First-principles data

With r2SCAN's bands fitted to HSE06's (with spin-orbit coupling), we obtain for ordered Mg₀.₅Zn₀.₅Se₀.₅S₀.₅ (space group P3m1, #156) a band gap of the bands used, in HSE06 with spin-orbit coupling of 3.01 eV.
With r2SCAN's bands fitted to HSE06's (with spin-orbit coupling), we obtain for LaS₆Sb₃ (space group P2₁/m, #11) a band gap of the bands used, in HSE06 with spin-orbit coupling of 1.52 eV.
With r2SCAN's bands fitted to HSE06's (with spin-orbit coupling), we obtain for Ba₂O₅W (space group Pnma, #62) a band gap of the bands used, in HSE06 with spin-orbit coupling of 4.33 eV.
With r2SCAN's bands fitted to HSE06's (with spin-orbit coupling), we obtain for In₅S₇Tl (space group P2₁/m, #11) a band gap of the bands used, in HSE06 with spin-orbit coupling of 1.22 eV.
With r2SCAN's bands fitted to HSE06's (with spin-orbit coupling), we obtain for BaGa₂Se₆Si (space group P1, #1) a band gap of the bands used, in HSE06 with spin-orbit coupling of 3.07 eV.
Calculations on guanajuatite (bismuth(III) selenide) with r2SCAN's bands fitted to HSE06's (with spin-orbit coupling) yield a band gap of the bands used, in HSE06 with spin-orbit coupling of 0.99 eV.
Calculations on BaBi₂OSr₃ (space group I4mm, #107) with r2SCAN's bands fitted to HSE06's (with spin-orbit coupling) yield a band gap of the bands used, in HSE06 with spin-orbit coupling of 0.68 eV.
Calculations on Ba₃CF₇O₃Sc (space group Cmcm, #63) with r2SCAN's bands fitted to HSE06's (with spin-orbit coupling) yield a band gap of the bands used, in HSE06 with spin-orbit coupling of 7.15 eV.
Calculations on BiGaSe₃ (space group P2₁/m, #11) with r2SCAN's bands fitted to HSE06's (with spin-orbit coupling) yield a band gap of the bands used, in HSE06 with spin-orbit coupling of 1.21 eV.
Calculations on RbSb (space group P2₁2₁2₁, #19) with r2SCAN's bands fitted to HSE06's (with spin-orbit coupling) yield a band gap of the bands used, in HSE06 with spin-orbit coupling of 1.04 eV.
Calculations on BeCdGe₂P₄ (space group I4̄, #82) with r2SCAN's bands fitted to HSE06's (with spin-orbit coupling) yield a band gap of the bands used, in HSE06 with spin-orbit coupling of 1.71 eV.
With r2SCAN's bands fitted to HSE06's (with spin-orbit coupling), we obtain for InSbSe (space group Pnma, #62) (temperature: 600, bands: hse06, carriers: holes, doping: 19) a band gap of the bands used, in HSE06 with spin-orbit coupling of 1.39 eV.